* perovskite InCrO3(100), 10.7 Å thick film: r²SCAN+rVV10 (remark: not the ground state) net spin moment 0.60 μ_B/atom
* Fe2P2O7 (ferrous pyrophosphate) (C2/m), (010) slab, 4.0 Å thick film: optB88-vdW net spin moment 0.73 μ_B/atom
* CoNi3(11-20) (P-6m2), 3.7 Å thick film: HSEsol (remark: doubtful: the cells may be in different spin or electronic states, so their differences needn't come from the stated change) net spin moment 1.18 μ_B/atom
* Mn2Fe5Co(11-20) (P-6m2), 3.7 Å thick film: DFT-r2SCAN net spin moment 3.13 μ_B/atom
* Ba2MnO4 (I4/mmm): DFT-HSE06 (remark: not the ground state) net spin moment 0.43 μ_B/atom
* FeB2 (iron diboride) (P63/mmc), (10-10) slab, 7.2 Å thick film: optPBE-vdW net spin moment 0.07 μ_B/atom
* Fe5CoPd4 (Pmmm): r²SCAN+rVV10 net spin moment 1.88 μ_B/atom
* HfTiMn2Cu8Ga4 (I4/mmm): GAM net spin moment 0.52 μ_B/atom